Simulation summary

With HSE, we obtain for a Si dangling bond (backed by three Si, a centre of the Pb family) with added H near the interface of SiO2 on Si(001) (model 2) (1.1 Å into the Si from interface 1) (remark: one site in one model; a lower structure may be missing; this method missed its lab check) a binding energy (positive = bound) relative to interstitial H located 7.0 Å into the Si, with the Fermi level at the Si valence band maximum of 1.92 eV, a H binding energy referenced to an interstitial site 7.0 Å inside the Si (Fermi level at the center of the Si bandgap, positive if favorable) of 2.48 eV and an E_bind w.r.t. interstitial H lying 7.0 Å into the Si (εF = E_CBM of Si, positive if exothermic) of 2.18 eV.